{"compound": "bare (110)-oriented tungsten surface", "system": "surface W atom (bonded to 10 W, and to C of the adsorbate; level with the adsorbate-free surface's top heavy atom) beside intact adsorbed acetic acid, adsorbate coverage of 0.88 per nm²", "method": "r2SCAN ΔSCF on r2SCAN+rVV10 geometries", "remark": "its lab check passed, but had no case like this; at best metastable, as a reacted form is lower", "W 4f7/2 core-level binding energy relative to E_F (calibrated against one experimental peak) [eV]": 31.12, "W 4f7/2 BE shift from the substrate signal [eV]": -0.27, "initial-state W 4f7/2 chemical shift referenced to the substrate signal [eV]": -0.11, "final-state (screening) contribution to the W 4f7/2 binding energy shift from the substrate line [eV]": -0.16}